Simulation summary

formula, symmetry, case, functional, result
MgAg2GeTe4, I-42m, -, AM05, volume 31.5 Å³ per atom
Co2NiAl, Fm-3m, -, vdW-DF-C09, electronic density of states near the Fermi level (within about 0.2 eV) 1.047 states/eV per atom; average Fermi velocity 1.972 10⁵ m/s; spin polarization P close to the Fermi level -57.87 %; maximum spin magnetic moment on a single atom 0.892 Bohr magnetons
Hf6IrCo, I4/mmm, -, DFT-PBEsol, volume 18.6 Å³ per atom
Cd3SiS2F6, P-3m1, in the Hg3SiS2F6 lattice, HSE06+D3, calculated minimum vertical band gap 4.501 eV
RbReO4, I4_1/a, -, PBEsol0, calculated minimum vertical band gap 6.443 eV
PbMg2Se3, P2_1/m, -, DFT-PBEsol, D_calc 5.939 g/cm³; mean nearest-neighbour (NN) spacing 2.781 Å; lattice parameter a 6.993 Å; b-axis length 3.995 Å; lattice parameter c 9.864 Å; conventional unit-cell parameter β 90.26 deg
Hf4TiSe5Te5, P3m1, "+1.5% uniaxial strain along [1-100], other dimensions held", hybrid DFT (HSE06), electronic density of states near the Fermi level (within about 0.4 eV) 0.175 states/eV per atom
YZnAl, P6_3/mmc, "(0001) plane strained biaxially by -3.6%, remaining dimensions unchanged", DFT-PBEsol, calculated band gap 0.00 eV